Computed values

| formula | symmetry | case | functional | remark | result |
|---|---|---|---|---|---|
| amorphous indium gallium zinc oxide with an atomic ratio of In:Ga:Zn = 1:3:6 | - | In atom (neighbours O at 2.10, 2.11, 2.15 and 2.19 Å; H at 1.90 Å; nearest metal Zn at 3.22 Å; 1.9 Å from the defect) at an O vacancy holding two H (charge +2; as one H on metal and a hydroxyl; the missing O was bonded to 3 In and 1 Zn; nearest metals In at 2.2 Å, In at 2.4 Å, Zn at 2.5 Å, In at 3.1 Å and In at 3.2 Å) | r2SCAN ΔSCF | not checked against measurements; a learned potential made the glass; without the cell's charged background, about 0.2 eV higher per unit of positive charge | In 3d XPS binding energy shift vs. the mean over In atoms in the defect-free film 0.37 eV |
| β-Si<sub>3</sub>N<sub>4</sub> | - | (H<sub>i</sub> + H<sub>i</sub>) complex, net spin 1 μB at charge -1 and 0 μB at charge -2, in a metastable form at charge -1 | hybrid DFT (HSE06) | one charge is never the lowest (negative U); the pair isn't bound at some charges; such energies were too low in their lab check | vertical emission energy for radiative capture of an electron by the defect in charge state -1 1.64 eV; vertical optical transition energy for electron ionization at q = -2 4.23 eV; vertical emission energy for radiative capture of a hole by the defect in charge state -2 1.54 eV; vertical optical ionization energy, hole to the valence band, initial charge state -1 4.12 eV |
| the aqueous cleavage of the Mo-O bond of MoO2(OH)-OMoO2OH (a cluster model of MoO3) by F⁻ | - | 1 further explicit water, etchant at 1 mol/L, a path on which the metal first binds the new group | PBE0-D3(BJ)/SMD//B3LYP-D4 | this method missed its lab check; includes the metal's uptake of water; the metal may hold too few waters; with so few waters the separated reactants lie too high, so the etchant seems too reactive; forms with a further bridge, which can be much lower, were left out | Gibbs free energy of the reactant complex relative to the separated reactants at 25 °C -68.3 kJ mol⁻¹; relative Gibbs energy of TS1 (Mo-F bond forming and H transfer, 25 °C, separated reactants taken as zero) -52.9 kJ mol⁻¹; intermediate free energy referenced to the free reactants (bond not yet broken, entering group other than water bonded to the metal, 25 °C) -71.2 kJ mol⁻¹; G<sub>rel</sub> of the second TS (Mo–O bond rupture with 2 H transfers, 25 °C, isolated reactants = 0) -47.4 kJ mol⁻¹; Gibbs free energy of the product complex relative to the separated reactants at 25 °C -64.0 kJ mol⁻¹ |
| 4-layer stack of H-MoTe2 in AbA BcB CbC AcA stacking | - | sites lettered from the bottom, anions in capitals | optB86b-vdW | not checked against measurements; sensitive to the choice of valence shells | areal binding energy per interlayer interface 25.31 meV Å⁻² |
| Co(CH<sub>2</sub>CHCH<sub>2</sub>)(CO)<sub>3</sub>* → Co(CH<sub>2</sub>CHCH<sub>2</sub>)(CO)<sub>2</sub>* + CO* on the (100) face of CoSi, Co/Si-terminated, with 15.4 H nm⁻² preadsorbed | - | 1.56 nm² cell | optB88-vdW//rev-vdW-DF2 | the same calculation in rev-vdW-DF2 missed its lab check on clean surfaces' barriers; the clean surface's value is doubtful | E<sub>TS</sub>(covered) − E<sub>TS</sub>(clean), both relative to the gas phase 1.21 eV |
| bare Ru(0001) surface | - | band of the rock of CH3 bonded to C (mixed with the C-C stretch of CH3 bonded to C; the lower in wavenumber of 2 such; one mode per cell) at the reacting site after the step EtSH → SEt* + H* (EtSH dissociates at a bond to H), 1.0 nm² cell | r2SCAN+rVV10 | the product may have lower forms | contribution of the assigned motion to the band 47 % |
| wet-etch step in which aqueous HF<sub>2</sub>⁻ breaks the Ge-O bond of the GeO<sub>2</sub> cluster model Ge(OGeH<sub>3</sub>)<sub>2</sub>(OH)-OGeH<sub>3</sub> | - | 3 further explicit waters, etchant at 1 mol/L, associative path | ωB97M-V/SMD//B3LYP-D4 | this method missed its lab check | Gibbs free energy of the reactant complex relative to the separated reactants at 25 °C 15.5 kJ mol⁻¹; ΔG‡(TS1) vs. separated reactants (Ge–F formation, 25 °C) 35.8 kJ mol⁻¹; ΔG of the first intermediate (adduct) vs. separated reactants at 25 °C 14.2 kJ mol⁻¹; Gibbs free energy of the second intermediate (adduct) relative to the separated reactants at 25 °C 14.0 kJ mol⁻¹; Gibbs free energy of the product complex relative to the separated reactants at 25 °C -6.0 kJ mol⁻¹ |
| CdMg<sub>3</sub>Te<sub>4</sub> | P-43m | I<sub>Te</sub>, an ordered alloy | hybrid DFT (HSE06) | - | distance between I and its nearest neighbor Mg in the -1 charge state 2.78 Å; off-center distance of the I dopant, charge state -1 0.58 Å |
| zinc-blende SiGe | - | vanadium at an interstitial site, an ordered alloy, charge +2, spin 3/2, about Td symmetry, nucleus: Ge with 4 Si at 2.40 to 2.46 Å and 1 V at 2.82 Å, 2.82 Å from the atom with the most spin, mean of 6 alike | hybrid DFT (HSE06) | the isotropic part lacks core polarization | isotropic hyperfine coupling A<sub>iso</sub> of the ⁷³Ge nucleus -0.18 MHz; ⁷³Ge axial hyperfine parameter b (defined by A∥ = a + 2b) -1.26 MHz |
| transition state in the aqueous cleavage of the Si-Si bond of SiH(SiH3)2-SiH3 (a cluster model of silicon) by water | - | 1 further explicit water, in pure water, direct path with no adduct; at this point: Si-O forms, Si-Si breaks and H transfer | B3LYP-D4/C-PCM | a structure keeps a stray imaginary mode | Si–Si distance to the leaving group 3.157 Å; imag. freq. (abs. value) 131 1/cm; length of the partially formed Si-O bond 1.780 Å; entering group–reaction centre–leaving group angle 75 degrees |
| a-GaZnO (Ga:Zn = 5:1) | - | O atom (bonded to 2 Ga and 1 Zn; 3.74 Å from the defect) at an O vacancy (charge +2; the missing O was bonded to 3 Ga; nearest metals Ga at 1.8 Å, Ga at 2.4 Å, Ga at 2.6 Å, Ga at 2.9 Å and Ga at 3.3 Å) | HSE06 on r2SCAN geometries | such values missed their lab check; a learned potential made the glass; includes a lasting rearrangement of the glass | electric quadrupole coupling constant C_Q of the O-17 nucleus 5.71 MHz |
| anatase-phase TiO<sub>2</sub>(001) slab, bare at the start, after O → 2 F replacement at 3.1 O sites per nm² | - | 1.28 nm² cell | r2SCAN+rVV10 | the starting surface has a lower form | N<sub>broken</sub> (back bonds, per cell) 0 |
| gaseous Ru(EtCp)Me | - | name: (ethylcyclopentadienyl)(methyl)ruthenium | G0W0@ωB97X-D3(BJ)//ωB97X-D3(BJ) | not checked against measurements | binding energy of occupied level 7, counted from the highest, with levels of like energy grouped 12.5 eV; binding energy of occupied level 8, counted from the highest, with levels of like energy grouped 12.8 eV; binding energy of occupied level 9, counted from the highest, with levels of like energy grouped 13.2 eV; binding energy of occupied level 10, counted from the highest, with levels of like energy grouped 13.3 eV; binding energy of occupied level 11, counted from the highest, with levels of like energy grouped 14.0 eV; binding energy of occupied level 12, counted from the highest, with levels of like energy grouped 14.7 eV |
| fluorinated (-111) surface of monoclinic HfO<sub>2</sub> with 18.3 F atoms per nm² | - | O atom (bonded to C, and to Hf of the surface) of intact adsorbed acetone, coverage 0.76 per nm² | PBEsol ΔSCF on r2SCAN+rVV10 geometries | its lab check passed, but had no case like this; the surface is metastable, as it has a lower form; a bond of the surface opens | O 1s core ionization energy (relative to the vacuum level of the surface with no adsorbate, calibrated using one experimental peak) 539.40 eV; ΔBE(O 1s) vs. the substrate peak 1.57 eV |
| bare Mo(110) surface | - | band of the rock of CH2 bonded to C and two Mo (mixed with the twist of CH2 bonded to C and two Mo; one mode per cell) at the reacting site after the step Et* → CH2=CH2* + H* (earlier: Et is adsorbed alone), 1.1 nm² cell | rev-vdW-DF2 | not checked against measurements; the product may have lower forms | infrared intensity per cell for polarization perpendicular to the surface 0.1 km/mol |
| gaseous NbF4(py) | - | name: tetrafluoro(pyridine)niobium | ωB97M-V//ωB97X-D3(BJ) | not checked against measurements | electron affinity E(optimized neutral) − E(optimized anion) 1.21 eV |
| ordinary near-interface As–As bond in Al<sub>2</sub>O<sub>3</sub>/GaAs(001) (As-terminated substrate) | - | 1.5 Å into the GaAs from interface 2, the lower As-terminated (001) face of GaAs against Al2O3, at a site bonded to 1 Al + 1 As + 2 Ga, Fermi level at the VBM of GaAs | hybrid DFT (HSE06) | one site in one model; a charge may be bound only by the small cell; not checked against measurements | relative formation energy at q = -1, referenced to the neutral site as built 1.28 eV |
| perovskite SrZrO<sub>3</sub>:Mg,Nb (1 Mg_Zr + 2 Nb_Zr per 8 f.u.) | - | lowest arrangement found, stress-free, space group P-1, pseudocubic axes a ≤ b ≤ c | DFT (LDA) | the same calculation in PBEsol on the r2SCAN+rVV10 structure missed its lab check | ion-clamped dielectric constant in the a direction 4.75; clamped-ion permittivity along the b axis 4.72; ε<sub>∞</sub> (E ∥ c) 4.74 |
| H* on Al-terminated D023-ZrAl<sub>3</sub>(110) | - | 1.47 nm² cell | rev-vdW-DF2 | not checked against measurements | mean energy of formation per adsorbate from H<sub>2</sub>(g) at 0.7 per nm² -0.28 eV; mean energy of formation per adsorbate from H<sub>2</sub>(g) at 4.1 per nm² -0.27 eV; mean energy of formation per adsorbate from H<sub>2</sub>(g) at 6.1 per nm² -0.23 eV; mean energy of formation per adsorbate from H<sub>2</sub>(g) at 8.2 per nm² -0.20 eV; mean energy of formation per adsorbate from H<sub>2</sub>(g) at 12.2 per nm² -0.12 eV; mean energy of formation per adsorbate from H<sub>2</sub>(g) at 20.4 per nm² -0.06 eV |
| amorphous Ga-Zn oxide (Ga:Zn = 2:1) | - | O atom (bonded to 3 Ga; 2.99 Å from the defect) at an O vacancy (charge 0; the missing O was bonded to 2 Ga and 1 Zn; nearest metals Zn at 1.3 Å, Ga at 1.6 Å, Ga at 2.8 Å, Ga at 3.2 Å and Ga at 3.5 Å) | DFT (r2SCAN) | not checked against measurements; a learned potential made the glass; includes a lasting rearrangement of the glass; with the core hole its sign may differ | initial-state O 1s core-level binding energy shift relative to the O average in the defect-free film -0.01 eV; ΔE<sub>B</sub>(O 1s, initial state) with respect to the same site in the defect-free cell -0.34 eV |
| Mo(CO)6 on C-type (bixbyite) Y2O3(111) after fluorination to 3.1 bridging F per square nanometre | - | non-dissociative adsorption, θ = 0.52 nm⁻² | HSE06-D3//r2SCAN+rVV10 | not checked against measurements; a bond of the surface opens | adsorption energy E<sub>ads</sub> (negative = exothermic) -1.29 eV |
| SiCl<sub>3</sub>F* on TiSi<sub>2</sub>(131) (C54 phase, Si/Ti termination, cell with a < b < c) | - | - | r2SCAN+rVV10//rev-vdW-DF2 | the same calculation in rev-vdW-DF2 missed its lab check on binding energies | Gibbs free energy change on adsorption (harmonic) at 200 °C and 10 Pa 0.44 eV; Gibbs free energy change on adsorption (harmonic) at 300 °C and 10 Pa 0.68 eV; Gibbs free energy change on adsorption (harmonic) at 400 °C and 10 Pa 0.92 eV |
| reactant complex for gas-phase abstraction from Al(CH<sub>3</sub>)<sub>3</sub> by atomic bromine to give Al(CH<sub>2</sub>)(CH<sub>3</sub>)<sub>2</sub> and HBr | - | doublet | ωB97X-D3(BJ) | - | S<sub>rel</sub> (298 K, 1 bar, separated reactants as zero) -99.3 J/(mol K); length of the extra aluminum-bromine bond connecting the two reaction partners 2.29 Å; MBO(Al–Br) for the additional bond between reactants 1 and 2 1.06; net Hirshfeld charge on the first reactant moiety 0.25 e; net spin population (α − β) on the first reactant moiety 0.96 |
| grain boundary diffusion of La along the Σ5 (210)[001] symmetric tilt grain boundary in fcc Rh | - | - | DFT (PBEsol) | the same calculation in r2SCAN missed its lab check; may depend on the cell's width | minimum activation energy over directions, referenced to bulk diffusion 0.40 eV; ΔQ + E<sub>seg</sub> for the direction of lowest activation energy, with ΔQ = Q<sub>gb</sub> − Q<sub>bulk</sub> -2.92 eV |
| Si<sub>2</sub>N<sub>2</sub>O | Cmc2<sub>1</sub> | Va<sub>Si</sub>, in its lowest form at each charge | DFT (r2SCAN) | a doubtful state; not checked against measurements | relaxation volume for q = +1, E<sub>F</sub> at the VBM -11.9 Å^3; relaxation volume for q = +1, E<sub>F</sub> at the CBM -1.3 Å^3 |
| amorphous In-Ga-Zn oxide (In:Ga:Zn = 1:2:1) | - | O atom (neighbours Ga at 1.81 Å (which has 4 O), Zn at 2.08 Å (5 O), In at 2.14 Å (5 O); 2.91 Å from the defect) at interstitial H (charge -1; as H on metal; nearest metals Ga at 1.6 Å, Zn at 2.6 Å, Ga at 2.8 Å, Zn at 2.9 Å and In at 3.0 Å) | HSE06 on r2SCAN geometries | such values missed their lab check; a learned potential made the glass; usually not the lowest form at this charge; includes a lasting rearrangement of the glass | electric quadrupole coupling constant C_Q of the O-17 nucleus 6.30 MHz; quadrupolar asymmetry parameter η<sub>Q</sub> 0.53 |
| β-Ga<sub>2</sub>O<sub>3</sub> | - | Os<sub>Ga</sub>, charge +2, spin 3/2, on the Ga site with 6 O at a mean 2.00 Å, about Cs symmetry, nucleus: Ga with 4 O at 1.82 to 1.92 Å, 3.39 Å from the atom with the most spin | hybrid DFT (HSE06) | the isotropic part lacks core polarization | isotropic hf interaction constant a of ⁶⁹Ga 9.43 MHz; b(⁶⁹Ga) (axial hf term, A∥ = a + 2b) 1.28 MHz |
| reaction Si3H8* → SiH3SiH2* + SiH3* on Ni-terminated δ-Ni2Si(100) (axes b < a < c) precovered with 5.7 CO per nm² | - | 1.05 nm² cell | RPBE//rev-vdW-DF2 | not checked against measurements; the layer rearranges into a higher form than its reference, and a lower one may exist; it may split as it lands | reaction energy for separately adsorbed reactants and products -0.73 eV |
| Si(100)-(2×1), with one OH and one H on each dimer, and every OH on the same side of the row | - | band of the Si-O stretch of O bonded to Hf and Si (mixed with the Hf-O stretch of O bonded to Hf and Si; one mode per cell) at the reacting site before the step O-H* + O-HfCl3* → (O)2HfCl2* + HCl (earlier: HfCl4 binds at O-H and loses Cl as HCl), 1.2 nm² cell | DFT (PBEsol) | - | harmonic frequency 908 1/cm |
| zinc-blende GaP | - | (Mg<sub>Ga</sub> + Zn<sub>Ga</sub>) complex, charge -1, spin 1/2, about Cs symmetry, nucleus: P with 3 Ga at 2.34 to 2.36 Å and 1 Zn at 2.40 Å, 3.68 Å from the atom with the most spin | hybrid DFT (HSE06) | probably depends on the cell's size | local spin population from Voronoi analysis 0.139 electrons; l = 0 projected spin population in the atom's PAW sphere 0.006 electrons; p-orbital spin population in the atom's PAW sphere 0.085 electrons |
| alpha-cristobalite SiO<sub>2</sub> (101) surface carrying 4.9 × 10¹⁴ single silanols/cm² | - | band of the bend of CH bonded to two C and Ru (mixed with the C-C stretch of CH bonded to two C and Ru; the highest in wavenumber of 6 such; 2 modes per cell) at the reacting site before the step O-Ru(C5H5)(CO)2* + H2O → O-Ru(OH)(CO)2* + CpH (earlier: RuCpEt(CO)2 binds at O-H and loses Et as C2H6), 1.6 nm² cell | rev-vdW-DF2 | such values missed their lab check in r2SCAN+rVV10 | mean harmonic wavenumber weighted by IR intensity 1411 1/cm |
| cubic rocksalt (B1) AlN with calcium and tin substituting 25% and 25% of the cations, respectively | - | stress-free, one quasi-random Al24Ca12Sn12N48 cell | r2SCAN+rVV10 | - | average AIM (Bader) charge of Al 2.49 e; average AIM (Bader) charge of Sn 2.10 e; average AIM (Bader) charge of Ca 1.43 e; average AIM (Bader) charge of N -2.13 e |